First-principles data

formula; symmetry; system; theory; computed band gap [eV]
MnS6F2; No. 12; collinear AFM, moments changing sign from one (110) plane to the next; PBEsol+U+SOC; 1.3
Pd3NiSn2Sb6; R-3; -; optB88-vdW; 0.0